Calculated properties

HSE06 hybrid DFT predicts that Be4TeO3 [Amm2] has a median photon energy of the optical transitions of 7.395 eV.

WC gives HfTiCu [I4mm] a DOS within ~0.2 eV of E$_{F}$ of 0.612 states/eV per atom and an average Fermi velocity of 3.393 10⁵ m/s.

DFT (PBEsol) gives CaMg$_{2}$NAs [P4/mmm, No. 123] an E$_{f}$ of -0.91 eV atom⁻¹.

DFT-LDA predicts that TaPd$_{2}$ [Immm, No. 71] ((001)-plane biaxial strain: +1.2%) (remark: doubtful: the average over energy may be far from the value at the Fermi level itself, and can even change the other way) has a DOS within ~0.2 eV of E$_{F}$ of 0.583 states/eV per atom.

PET-OMat-S (machine-learned potential) gives Cu4SnSb10 [R3m] a compression modulus of 33 GPa.

PET-MAD-S 1.6 (machine-learned potential) predicts that ordered AlW$_{0.5}$Mo$_{0.5}$ [Fm$\bar{3}$m, No. 225] (remark: without LO-TO splitting) has a highest phonon wavenumber at q = 0 (without LO–TO splitting) of 322 cm^-1.

DFT-LDA predicts that ReFePt [P3m1, No. 156] (remark: not the ground state) has a net magnetization of 0.00 μB/atom.

DFT (PBEsol) gives TlK$_{4}$CuO$_{2}$S [P4/mmm, No. 123] (remark: doubtful) a direction-averaged optical dielectric constant of 4.890 and a directionally averaged long-wavelength refractive index of 2.211.

DFT (PBEsol) gives HfAg$_{5}$ [P$\bar{6}$2m, No. 189] (remark: without LO-TO splitting) a highest phonon wavenumber at q = 0 (without LO–TO splitting) of 165 cm^-1.

r2SCAN meta-GGA predicts that ordered Mg$_{0.6}$Zn$_{0.4}$S$_{0.2}$Te$_{0.8}$ [Cm, No. 8] has an effective mass of electrons of 0.18 mₑ.

LAK predicts that TaRuBi [F-43m] has an E$_{f}$ of 0.01 eV atom⁻¹.

PET-OMat-S (machine-learned potential) predicts that ZnSnBi$_{2}$ [I$\bar{4}$2d, No. 122] (+0.75% strain applied along the [001] axis) (remark: without LO-TO splitting) has a highest phonon wavenumber at q = 0 (without LO–TO splitting) of 160 cm^-1.

DFT (PBEsol) gives Mg$_{5}$HgO$_{6}$ [P$\bar{3}$m1, No. 164] an E$_{f}$ of -2.30 eV atom⁻¹.

In experiments on Mg0.5Zn0.5O (alloy), the band gap is 4.5 eV (film, metastable solid solution). DFT (PBEsol) predicts that ordered Mg$_{0.5}$Zn$_{0.5}$O [R3m, No. 160] (-1.5% strain applied along the [11$\bar{2}$0] axis) has a calculated VBM–CBM gap of 1.57 eV.

DFT (PBEsol) predicts that AuAsTe$_{4}$ [C2/m, No. 12] (at p = 6 GPa) has an atomic volume of 24.3 Å³ per atom.

DD-RSH-CAM gives Al5As4Sb [I-4m2] (+1% uniaxial strain along [001]) a calculated E$_{g}$ (direct) of 1.924 eV.

In experiments on SiO2 (quartz, P3121), the band gap is 9.0 eV (approximate). HSE06 hybrid DFT gives SiO2 [I-4] a calculated VBM–CBM gap of 7.58 eV.

DFT (PBEsol) gives MgRuIrGe [F$\bar{4}$3m, No. 216] a c$_{44}$ of 92.35 GPa, a direction-averaged Drude plasma frequency of 6.168 eV, a ⟨ρλ⟩ (orientational average) of 11.12 10⁻¹⁶ Ω m², an isotropic Poisson ratio (VRH) of 0.300, a longitudinal wave speed c$_{L}$ in a polycrystal of 5.351 km/s and a speed of sound (shear waves, polycrystal) of 2.860 km/s.

DFT-LDA predicts that PtPd$_{3}$ [Pm$\bar{3}$m, No. 221] (using the PtNi$_{3}$ cell parameters) has a wavenumber of the lowest-lying optical phonon at the Brillouin zone centre (negative if imaginary) of 231.8 cm^-1.

DD-r2SCANH predicts that MgV$_{2}$O$_{6}$ [C2/m, No. 12] (biaxially strained by +1.6% in the (001) plane, cell otherwise fixed) (remark: doubtful: this method may have relaxed the cell to another structure than the given one) has a calculated VBM–CBM gap of 5.25 eV.

HSE06 hybrid DFT predicts that ScAsO3 [R3m] has a calculated VBM–CBM gap of 5.66 eV.

SevenNet-l3i5 (machine-learned potential) gives ordered CaZr$_{0.5}$Ti$_{0.5}$O$_{3}$ [C2/m, No. 12] a wavenumber of the lowest-lying optical phonon at the Brillouin zone centre (negative if imaginary) of 57.12 cm^-1.

DFT (PBEsol) gives CsZnSbBr4Cl2 [C2] an atomic volume of 35.8 Å³ per atom.

WC gives anhydrous copper nitroprusside (FeCuC$_{5}$N$_{6}$O) a net magnetization of 0.07 μB/atom.

WC gives spinel ZnGa$_{2}$O$_{4}$ [Fd$\bar{3}$m, No. 227] a calculated VBM–CBM gap of 2.42 eV.

r2SCAN+SOC gives Zr$_{4}$Cu [I4/mmm, No. 139] an E$_{f}$ of -0.06 eV atom⁻¹.

HSE06+D3(BJ) predicts that Sc2BiSbSe4Te2 [Cm] has an atomic volume of 26.2 Å³ per atom.

DFT-LDA predicts that Rb$_{2}$AgRhH$_{6}$ [P$\bar{3}$m1, No. 164] ((0001)-plane biaxial strain: -3%) has an energy difference ΔE with respect to the unstrained lattice of 4.965 meV per atom and a mean in-plane stress σ$_{∥}$ (positive = tensile) of -1.818 GPa.

r2SCAN meta-GGA predicts that Ga2SbN2As [P3m1] (on the lattice of Ga2AlN2As) has an average nearest-neighbor distance of 2.012 Å and a mean Sb-site bond distance (CN = 4) of 2.166 Å.

rVV10 predicts that Hf$_{3}$SSe$_{3}$Te$_{2}$ [P3m1, No. 156] has a compression modulus of 33 GPa.

MACE-MPA-0 (machine-learned potential) predicts that Na$_{3}$TeO$_{4}$Cl [P$\bar{4}$3m, No. 215] has a wavenumber of the lowest-lying optical phonon at the Brillouin zone centre (negative if imaginary) of 82.82 cm^-1.

rev-vdW-DF2 gives YGaSe3 [P3m1] (remark: doubtful: the gap is so narrow that the bands may be inverted) an effective mass of electrons of 0.14 mₑ.